Simulation summary

1. Cs4BeSb2 [R-3m]: r²SCAN+rVV10 calculated density 3.79 g/cm³, energy above the convex hull of competing phases 4 meV/atom, cohesive energy per atom 2.32 eV atom⁻¹
2. ThRuBe [P-6m2]: r²SCAN+rVV10 calculated density 10.27 g/cm³, energy above the convex hull of competing phases 121 meV/atom, cohesive energy per atom 5.98 eV atom⁻¹, total density of states (TDOS) at E_F 0.34 per eV per atom
3. Li3Cu2S3 [R-3m]: r²SCAN+rVV10 calculated density 3.40 g/cm³, energy above the convex hull of competing phases 26 meV/atom, cohesive energy per atom 3.73 eV atom⁻¹, total density of states (TDOS) at E_F 0.37 per eV per atom
4. CaRh2Ge2 [I4/mmm]: r2SCAN meta-GGA calculated density 7.27 g/cm³, energy above the convex hull of competing phases -110 meV/atom, cohesive energy per atom 5.01 eV atom⁻¹, total density of states (TDOS) at E_F 0.27 per eV per atom
5. CsCuF4 [I4/mcm]: r²SCAN+rVV10 calculated density 4.06 g/cm³, energy above the convex hull of competing phases 64 meV/atom, cohesive energy per atom 3.57 eV atom⁻¹
6. HfNb4SnC4 [R3m]: GGA-PBEsol calculated density 9.14 g/cm³, total density of states (TDOS) at E_F 0.33 per eV per atom
7. Y5Ru2Ge [I4/mcm]: GGA-PBEsol calculated density 6.44 g/cm³, total density of states (TDOS) at E_F 0.95 per eV per atom
8. KAlWO5 [P21/m]: r2SCAN meta-GGA calculated density 4.96 g/cm³, cohesive energy per atom 5.94 eV atom⁻¹
9. K3RhGe [P4/nmm]: r2SCAN meta-GGA calculated density 2.16 g/cm³, energy above the convex hull of competing phases 20 meV/atom, cohesive energy per atom 2.64 eV atom⁻¹, total density of states (TDOS) at E_F 0.46 per eV per atom
10. Ca6HgSI6Br6 [R-3]: r2SCAN meta-GGA calculated density 4.06 g/cm³, energy above the convex hull of competing phases 55 meV/atom, cohesive energy per atom 3.42 eV atom⁻¹
11. GaSe2 [P21]: r²SCAN+D4 calculated density 4.64 g/cm³
12. Cr2S2ICl [Pmm2]: r²SCAN+rVV10 calculated density 4.01 g/cm³, energy above the convex hull of competing phases 16 meV/atom, cohesive energy per atom 3.81 eV atom⁻¹
13. MgTiO(PO4)F [P212121]: r2SCAN meta-GGA calculated density 3.50 g/cm³, energy above the convex hull of competing phases 71 meV/atom, cohesive energy per atom 5.77 eV atom⁻¹
14. Ra2ScPaO6 [Fm-3m]: r²SCAN+rVV10 calculated density 8.58 g/cm³, cohesive energy per atom 6.81 eV atom⁻¹
15. Cs3TlCl4 [Fmm2]: r2SCAN meta-GGA calculated density 3.78 g/cm³, energy above the convex hull of competing phases 11 meV/atom, cohesive energy per atom 3.13 eV atom⁻¹
16. PdTe3Se2 [P-3m1]: DFT-LDA calculated density 7.42 g/cm³, total density of states (TDOS) at E_F 0.14 per eV per atom
17. YTe7 [Pm-3m]: r2SCAN meta-GGA calculated density 6.22 g/cm³, energy above the convex hull of competing phases 237 meV/atom, cohesive energy per atom 2.79 eV atom⁻¹, total density of states (TDOS) at E_F 0.55 per eV per atom
18. ScFePtGa7 [I4mm]: r2SCAN meta-GGA calculated density 7.77 g/cm³, energy above the convex hull of competing phases 46 meV/atom, cohesive energy per atom 3.83 eV atom⁻¹, total density of states (TDOS) at E_F 0.38 per eV per atom
19. KTaW2O9 [P3m1]: r2SCAN meta-GGA calculated density 6.90 g/cm³, energy above the convex hull of competing phases 48 meV/atom, cohesive energy per atom 6.40 eV atom⁻¹
20. Ca2Mg4Cd5 [Ibam]: r2SCAN meta-GGA calculated density 4.63 g/cm³, energy above the convex hull of competing phases 40 meV/atom, cohesive energy per atom 1.68 eV atom⁻¹, total density of states (TDOS) at E_F 0.47 per eV per atom
21. NbNi3 [Pmmn]: r2SCAN meta-GGA calculated density 9.28 g/cm³, energy above the convex hull of competing phases -79 meV/atom, cohesive energy per atom 5.38 eV atom⁻¹, total density of states (TDOS) at E_F 0.63 per eV per atom
22. CaMg2Cd [Cmcm]: r2SCAN meta-GGA calculated density 3.18 g/cm³, cohesive energy per atom 1.83 eV atom⁻¹, total density of states (TDOS) at E_F 0.551 per eV per atom
23. HgIn [P4/mmm]: r2SCAN meta-GGA calculated density 10.27 g/cm³, cohesive energy per atom 1.41 eV atom⁻¹, total density of states (TDOS) at E_F 0.444 per eV per atom
24. KScO2 [R-3m]: r2SCAN meta-GGA calculated density 3.51 g/cm³; vs measured: density 3.46 g/cm³ (α-NaFeO2 type, powder)
25. Ba3Bi2ZrO9 [P3c1]: r2SCAN meta-GGA calculated density 7.37 g/cm³, energy above the convex hull of competing phases 17 meV/atom, cohesive energy per atom 5.31 eV atom⁻¹
26. Li2CuNbS4 [P31]: r2SCAN meta-GGA calculated density 2.50 g/cm³, energy above the convex hull of competing phases 36 meV/atom, cohesive energy per atom 4.27 eV atom⁻¹
27. NbRuH6 [Fm-3m]: GGA-PBE calculated density 3.83 g/cm³, energy above the convex hull of competing phases 578 meV/atom, cohesive energy per atom 2.93 eV atom⁻¹, total density of states (TDOS) at E_F 0.81 per eV per atom
28. KRh6Sb4 [P-6m2]: r2SCAN meta-GGA calculated density 9.40 g/cm³, energy above the convex hull of competing phases 9 meV/atom, cohesive energy per atom 4.42 eV atom⁻¹, total density of states (TDOS) at E_F 0.54 per eV per atom
29. CaP2Br2 [P21]: r²SCAN+rVV10 calculated density 3.15 g/cm³, energy above the convex hull of competing phases 33 meV/atom, cohesive energy per atom 3.80 eV atom⁻¹
30. PdTe2 [P-3m1]: r2SCAN meta-GGA calculated density 7.99 g/cm³, energy above the convex hull of competing phases -54 meV/atom, cohesive energy per atom 3.21 eV atom⁻¹, total density of states (TDOS) at E_F 0.47 per eV per atom; vs measured: density 8.29 g/cm³ (CdI2 type, polycrystal)
31. Na2AuBi [Cmcm]: r2SCAN meta-GGA calculated density 7.02 g/cm³, energy above the convex hull of competing phases -34 meV/atom, cohesive energy per atom 2.42 eV atom⁻¹
32. Ta4NiBeH [I222]: r2SCAN meta-GGA calculated density 14.07 g/cm³, energy above the convex hull of competing phases 40 meV/atom, cohesive energy per atom 6.30 eV atom⁻¹, total density of states (TDOS) at E_F 0.82 per eV per atom